First-principles data

crystal; symmetry; system; method; result
BaHMgP; P6_3mc, no. 186; biaxial ε∥ = -3%, (0001) plane; r2SCAN; "lowest q = 0 optical phonon frequency ν_opt (minus sign if imaginary) 68.11 cm⁻¹; mean electronic dielectric constant ε∞ 6.170; long-wavelength index of refraction (isotropic average) 2.484"
HfTiZnIn; P4mm; -; PET-OMat-S (machine-learned potential); lowest q = 0 optical phonon frequency ν_opt (minus sign if imaginary) 88.02 cm⁻¹
C3Si5; R3m, no. 160; under uniaxial strain of -1% in the [0001] direction; r2SCAN; lowest q = 0 optical phonon frequency ν_opt (minus sign if imaginary) 106.5 cm⁻¹
Al2InLaPt2; P-3m1, no. 164; -; SevenNet-l3i5 (machine-learned potential); lowest q = 0 optical phonon frequency ν_opt (minus sign if imaginary) 46.86 cm⁻¹
LaMgPt2Zn2; P-3m1, no. 164; -; vdW-DF2; lowest q = 0 optical phonon frequency ν_opt (minus sign if imaginary) 39.74 cm⁻¹
InLaSe2; R3m, no. 160; in the unit cell of YInSe2; PET-OMat-S (machine-learned potential); lowest q = 0 optical phonon frequency ν_opt (minus sign if imaginary) 43.85 cm⁻¹
monoclinic Cu2S3Si; -; -; r2SCAN+D4; "lowest q = 0 optical phonon frequency ν_opt (minus sign if imaginary) 70.59 cm⁻¹; mean electronic dielectric constant ε∞ 7.903; long-wavelength index of refraction (isotropic average) 2.811"
Au3Ru; Pm-3m, no. 221; -; PBEsol; "lowest q = 0 optical phonon frequency ν_opt (minus sign if imaginary) 90.39 cm⁻¹; λep 0.450; average distance an electron travels between collisions at 300 K 3.298 nm"
Pb2S5SeZr; P3m1, no. 156; -; PET-OMat-S+D3(BJ) (machine-learned potential); lowest q = 0 optical phonon frequency ν_opt (minus sign if imaginary) 17.77 cm⁻¹
ordered InSe0.75S0.25; R3m, no. 160; under uniaxial strain of +0.5% in the [11-20] direction; rVV10; lowest q = 0 optical phonon frequency ν_opt (minus sign if imaginary) 19.52 cm⁻¹
CoNb4PdTi6; I4/mmm, no. 139; +1.5% (110) biaxial strain, out-of-plane dimension fixed; MACE-MPA-0 (machine-learned potential); lowest q = 0 optical phonon frequency ν_opt (minus sign if imaginary) 68.25 cm⁻¹
O3PdSr; C2/m, no. 12; -; r2SCAN; "lowest q = 0 optical phonon frequency ν_opt (minus sign if imaginary) 73.89 cm⁻¹; mean electronic dielectric constant ε∞ 5.470; long-wavelength index of refraction (isotropic average) 2.339"
L21 Ru2SnZr; -; biaxial ε∥ = +0.5%, (001) plane; rev-vdW-DF2; lowest q = 0 optical phonon frequency ν_opt (minus sign if imaginary) 178.7 cm⁻¹
V2AlC; R3m; -; BEEF-vdW; lowest q = 0 optical phonon frequency ν_opt (minus sign if imaginary) 182.7 cm⁻¹
LuNaO6Sb2; R3, no. 146; -; r2SCAN+D3(BJ)-ATM; "lowest q = 0 optical phonon frequency ν_opt (minus sign if imaginary) 96.63 cm⁻¹; mean electronic dielectric constant ε∞ 4.260; long-wavelength index of refraction (isotropic average) 2.064; birefringence Δn (ne − no) 0.002"
SrPdH4; Immm; -; PBEsol; "lowest q = 0 optical phonon frequency ν_opt (minus sign if imaginary) 109.4 cm⁻¹; mean electronic dielectric constant ε∞ 5.863; long-wavelength index of refraction (isotropic average) 2.421"